DFT results

When bond cleavage in adsorbed SiCl2N(C(CH3)(NCH(CH3)2))(CH(CH3)2) yielding the adsorbates SiClN(C(CH3)(NCH(CH3)2))(CH(CH3)2) and Cl on CoSi2(110) with mixed Co/Si termination is calculated with rev-vdW-DF2 (remark: not checked against measurements), the reaction energy (each species adsorbed separately) is -0.19 eV.
We ran DD-r2SCAN on lithium at an interstitial site (Li_i) in GaAs (in its lowest form at each charge) and found that its isotropic principal value of the elastic dipole (positive if it expands the crystal) (charge +1, Fermi level at the valence band top) is 4.3 eV.
We ran optB88-vdW//rev-vdW-DF2 on *Si2H6 → *SiH3SiH2 + *H on Mo(110) predosed with fluorine to 10.7 atoms nm⁻² (1.12 nm² cell) (remark: the same calculation in rev-vdW-DF2 missed its lab check on clean surfaces' barriers; the layer rearranges into a higher form than its reference, and a lower one may exist; the layer has a lower arrangement that the search missed) and found that its reverse activation barrier from the separately adsorbed products is 1.84 eV.
We ran ωB97X-D3(BJ) on gaseous Fe(OH)⁻ (quintet, anion of: hydroxoiron) and found that its harmonic wavenumber (mode 1 of 3 in ascending order) is 521 cm-1, its harmonic wavenumber (mode 2 of 3 in ascending order) is 547 cm-1 and its harmonic wavenumber (mode 3 of 3 in ascending order) is 3865 cm-1.